Relaxed structures from a DFT study of As on Zn's site in MgZn7Se8 (F-43m)

They can include metastable forms and reference structures, such as a clean host or a free molecule. Learned potentials proposed many of the starting structures, and made any amorphous part.

A periodic cell (AsMg4Se32Zn27, charge +3), relaxed in DD-RSH-CAM:
64
Lattice="0 11.4043 0 -11.4043 0 0 0 0 11.4043" pbc="T T T"
Zn -2.839 2.835 0.004
Zn -0.006 5.707 0
Zn -8.569 8.565 0.003
Zn -5.697 11.398 0.002
Se -4.274 1.441 1.434
Se -7.147 4.258 1.412
Se -1.443 4.273 1.438
Se -9.964 7.131 1.433
Se -4.246 7.158 1.416
Se -7.131 9.961 1.438
Se -1.443 9.962 1.438
Se -9.954 1.449 1.45
Zn -2.831 0.008 2.826
Zn -5.818 2.774 2.767
Zn -0.009 2.836 2.834
Zn -8.632 5.586 2.765
Zn -2.779 5.815 2.774
Zn -11.397 8.574 2.826
Zn -5.589 8.624 2.774
Zn -8.568 11.396 2.835
Se -7.154 1.426 4.249
Se -9.978 4.25 4.249
Se -1.421 7.158 4.241
Se -4.247 9.983 4.241
Se -1.44 1.441 4.269
Se -4.335 4.343 4.33
Se -7.061 7.068 4.33
Se -9.962 9.964 4.269
Zn -8.638 2.767 5.593
Zn -2.78 8.624 5.583
Mg -5.695 0.004 5.69
Mg -11.401 5.709 5.69
As -5.708 5.695 5.705
Zn -0.005 11.398 5.691
Zn -2.772 2.773 5.815
Zn -8.629 8.631 5.813
Se -9.972 1.432 7.131
Se -7.078 4.325 7.073
Se -1.417 4.257 7.143
Se -9.977 7.149 7.149
Se -4.335 7.069 7.056
Se -7.147 9.987 7.142
Se -1.443 9.961 7.124
Se -4.254 1.425 7.15
Zn -8.57 0 8.564
Zn -5.598 2.764 8.635
Zn 0.001 2.834 8.565
Zn -2.773 5.584 8.626
Zn -8.638 5.805 8.634
Zn -5.819 8.632 8.626
Zn -0.008 8.564 8.562
Zn -2.838 11.394 8.564
Se -1.454 1.449 9.949
Se -9.955 9.949 9.949
Se -7.137 1.431 9.968
Se -4.254 4.249 9.974
Se -9.972 4.268 9.968
Se -1.44 7.13 9.957
Se -7.154 7.15 9.973
Se -4.274 9.964 9.959
Mg -11.398 0.006 11.393
Zn -8.57 2.834 11.4
Mg -5.695 5.709 11.395
Zn -2.83 8.573 11.392

A periodic cell (AsMg4Se32Zn27, charge +2, net moment 1 μB), relaxed in DD-RSH-CAM:
64
Lattice="0 11.4043 0 -11.4043 0 0 0 0 11.4043" pbc="T T T"
Zn -5.69 0.006 0.002
Zn -8.556 2.848 0.001
Zn -2.833 2.844 0.008
Zn -11.398 5.714 0.002
Mg -5.693 5.711 0.001
Zn -8.56 8.571 0.008
Zn -2.835 8.568 0.005
Se -4.262 1.434 1.432
Se -9.947 1.456 1.45
Se -7.143 4.26 1.433
Se -1.423 4.28 1.431
Se -9.969 7.142 1.432
Se -4.246 7.157 1.44
Se -7.123 9.981 1.431
Se -1.44 9.964 1.448
Zn -8.56 -0.001 2.84
Zn -2.835 0.002 2.844
Zn -5.771 2.793 2.791
Zn 0 2.843 2.84
Zn -8.611 5.633 2.791
Zn -2.797 5.769 2.804
Zn -11.401 8.569 2.844
Zn -5.634 8.607 2.804
Se -7.148 1.437 4.252
Se -1.423 1.434 4.271
Se -9.967 4.256 4.252
Se -4.26 4.252 4.268
Se -7.151 7.144 4.268
Se -1.434 7.158 4.253
Se -9.969 9.981 4.271
Se -4.246 9.97 4.253
Zn -8.605 2.798 5.628
Zn -2.797 8.607 5.641
Zn -11.398 0.006 5.7
Mg -5.693 0.006 5.699
Mg -11.398 5.711 5.699
As -5.69 5.714 5.698
Zn -2.783 2.793 5.779
Zn -8.61 8.621 5.779
Se -9.966 1.438 7.135
Se -7.114 4.29 7.122
Se -1.423 9.98 7.13
Se -4.245 1.436 7.154
Se -1.425 4.26 7.151
Se -4.261 7.143 7.159
Se -9.968 7.159 7.154
Se -7.143 9.979 7.151
Zn -8.556 0.007 8.565
Zn -2.833 -0.001 8.567
Zn -11.397 2.848 8.565
Zn -5.619 2.797 8.614
Zn -2.783 5.633 8.619
Zn -8.607 5.785 8.614
Zn -5.771 8.621 8.619
Zn 0 8.571 8.567
Se -7.125 1.437 9.975
Se -1.444 1.457 9.954
Se -9.966 4.278 9.975
Se -4.244 4.256 9.975
Se -1.423 7.141 9.977
Se -7.148 7.159 9.975
Se -9.947 9.96 9.954
Se -4.262 9.98 9.977
Mg -11.395 0.008 11.401

A periodic cell (AsMg4Se32Zn27, charge +1), relaxed in DD-RSH-CAM:
64
Lattice="0 11.4043 0 -11.4043 0 0 0 0 11.4043" pbc="T T T"
Mg -11.398 0.006 0
Zn -2.833 2.842 0.009
Mg -5.694 5.71 0.006
Zn -8.561 8.57 0.008
Zn -2.847 8.557 0.022
Se -4.257 1.414 1.419
Se -9.946 1.458 1.443
Se -7.147 4.257 1.442
Se -1.408 4.278 1.416
Se -9.99 7.147 1.419
Se -7.125 9.996 1.416
Se -4.253 7.15 1.465
Se -1.443 9.961 1.451
Zn -5.74 2.791 2.794
Zn -0.001 2.841 2.841
Zn -8.613 5.664 2.794
Zn -2.818 5.712 2.825
Zn -5.692 8.586 2.825
Zn -8.563 11.403 2.841
Zn -0.014 8.556 2.856
Zn -2.847 11.39 2.856
Se -7.149 1.436 4.249
Se -4.209 4.154 4.215
Se -9.968 4.255 4.249
Se -7.25 7.195 4.214
Se -1.411 1.414 4.266
Se -1.459 7.151 4.261
Se -4.253 9.945 4.261
Se -9.99 9.993 4.266
Zn -8.577 2.827 5.647
Zn -11.39 0.014 5.704
Mg -5.694 0 5.701
Zn -2.789 2.792 5.746
As -5.655 5.749 5.664
Mg 0.001 5.71 5.701
Zn -8.612 8.615 5.745
Zn -2.817 8.586 5.702
Se -9.958 1.446 7.129
Se -7.113 4.29 7.121
Se -1.408 9.996 7.134
Se -4.242 1.436 7.156
Se -1.437 4.258 7.154
Se -9.967 7.162 7.156
Se -7.146 9.966 7.153
Se -4.206 7.198 7.261
Zn -8.549 0.01 8.556
Zn -2.833 0 8.569
Zn -5.64 2.826 8.585
Zn -11.394 2.855 8.556
Zn -2.786 5.666 8.622
Zn -8.577 5.764 8.585
Zn -5.738 8.617 8.622
Zn 0.001 8.57 8.569
Se -7.12 1.444 9.966
Se -1.435 1.459 9.953
Se -9.959 4.284 9.966
Se -4.241 4.255 9.975
Se -1.409 7.147 9.999
Se -7.149 7.162 9.975
Se -9.945 9.968 9.953
Se -4.257 9.994 9.999
Zn -5.695 0.014 11.399
Zn -8.551 2.853 11.399
Zn -11.39 5.709 11.399

A periodic cell (AsMg4Se32Zn27, net moment 1 μB), relaxed in DD-RSH-CAM with forces of up to 0.16 eV/Å left:
64
Lattice="0 11.4043 0 -11.4043 0 0 0 0 11.4043" pbc="T T T"
Mg -11.403 0 0.007
Zn -8.557 2.846 -0.001
Zn -2.851 2.841 0.011
Mg -5.7 5.704 0.002
Zn -2.859 8.545 0.027
Zn -8.563 8.552 0.011
Se -4.27 1.404 1.426
Se -1.392 4.267 1.4
Se -9.999 7.134 1.426
Se -7.137 10.012 1.4
Se -9.955 1.449 1.456
Se -7.153 4.251 1.453
Se -4.262 7.142 1.473
Se -1.45 9.954 1.458
Zn -5.754 2.781 2.823
Zn -8.623 5.65 2.823
Zn -2.813 5.682 2.821
Zn -5.721 8.591 2.821
Zn -0.003 2.842 2.86
Zn -0.019 8.544 2.867
Zn -8.562 11.401 2.86
Zn -2.859 11.384 2.868
Se -4.165 4.114 4.173
Se -7.29 7.239 4.173
Se -7.176 1.439 4.277
Se -1.418 1.405 4.277
Se -9.964 4.228 4.277
Se -1.467 7.142 4.27
Se -4.262 9.937 4.27
Se -9.999 9.986 4.277
As -5.298 6.106 5.307
Zn -11.383 0.021 5.71
Mg -5.7 0.004 5.708
Mg -11.399 5.704 5.708
Zn -2.813 8.591 5.73
Zn -2.816 2.781 5.761
Zn -8.512 2.892 5.766
Zn -8.623 8.587 5.761
Se -9.965 1.439 7.136
Se -7.06 4.343 7.068
Se -1.391 10.012 7.144
Se -4.269 1.439 7.184
Se -1.447 4.251 7.16
Se -9.964 7.135 7.184
Se -7.153 9.957 7.16
Se -4.164 7.239 7.299
Zn -5.758 2.892 8.52
Zn -8.512 5.646 8.52
Zn -8.557 0.007 8.564
Zn -11.396 2.847 8.564
Zn -2.816 5.65 8.631
Zn -5.754 8.588 8.631
Zn -0.003 8.553 8.57
Zn -2.851 11.401 8.57
Se -7.128 1.439 9.973
Se -1.447 1.449 9.962
Se -4.268 4.227 9.972
Se -9.965 4.275 9.973
Se -7.177 7.136 9.972
Se -1.418 7.135 10.007
Se -9.954 9.956 9.962
Se -4.269 9.986 10.007
Zn -5.702 0.02 11.39
Zn -11.383 5.702 11.39

A periodic cell (AsMg4Se32Zn27, charge -1), relaxed in DD-RSH-CAM with forces of up to 0.12 eV/Å left:
64
Lattice="0 11.4043 0 -11.4043 0 0 0 0 11.4043" pbc="T T T"
Zn -0.049 5.602 0.03
Zn -2.782 2.914 0.058
Se -4.255 1.371 1.346
Se -4.306 7.228 1.348
Se -7.183 10.05 1.338
Se -9.984 1.459 1.433
Se -7.145 4.215 1.431
Se -9.979 7.093 1.372
Se -1.428 9.955 1.408
Se -1.516 4.388 1.497
Zn -5.747 8.658 2.726
Zn -8.591 0.013 2.831
Zn -5.742 2.717 2.792
Zn -0.079 2.911 2.76
Zn -8.588 5.651 2.815
Zn -11.372 8.545 2.777
Zn -2.842 11.401 2.823
Zn -3.411 6.295 3.391
Se -4.034 3.927 4.017
Se -7.204 7.243 4.107
Se -1.368 1.372 4.236
Se -9.956 4.204 4.226
Se -9.96 9.941 4.243
Se -4.239 9.942 4.217
Se -7.192 1.414 4.257
Se -1.368 7.229 4.284
As -5.17 6.038 5.153
Zn -2.813 2.716 5.726
Mg -11.397 5.657 5.668
Zn -8.576 8.517 5.711
Zn -2.744 8.663 5.722
Zn -11.349 11.391 5.657
Mg -5.691 11.391 5.67
Zn -8.53 2.877 5.756
Se -9.971 1.401 7.111
Se -1.451 4.216 7.125
Se -7.14 4.281 7.115
Se -9.958 7.103 7.144
Se -7.143 9.926 7.121
Se -4.281 1.414 7.174
Se -4.123 7.247 7.182
Se -1.357 10.053 7.163
Zn -11.397 2.82 8.539
Zn -5.782 2.879 8.508
Zn -8.553 5.599 8.529
Zn -11.395 8.52 8.533
Zn -8.546 11.386 8.527
Zn -2.854 0.013 8.572
Zn -2.835 5.653 8.569
Zn -5.732 8.516 8.552
Se -4.249 4.204 9.934
Se -7.164 7.102 9.934
Se -9.945 9.93 9.925
Se -4.264 9.94 9.941
Se -7.131 1.402 9.953
Se -1.455 1.461 9.962
Se -10.001 4.243 9.981
Se -1.393 7.093 9.96
Zn -5.679 11.389 11.331
Mg -11.383 0 11.36
Zn -8.56 2.82 11.378
Mg -5.692 5.656 11.377
Zn -8.552 8.519 11.372
Zn -2.799 8.544 11.355
